Calculated properties

* TaW2Mo2Si10 (I4/mmm), Sb substituting for Si (next to 1 Mo, 5 Si and 4 W), 5% Sb: vdW-DF3-opt1 density of states within about 0.4 eV of the Fermi level 0.188 states/eV per atom
* MgPd$_{14}$Sb (#123), In$_\text{Pd}$ (site 1 of 5), 1 in 28: hybrid DFT (HSE06) density of states within about 0.4 eV of the Fermi level 0.649 states/eV per atom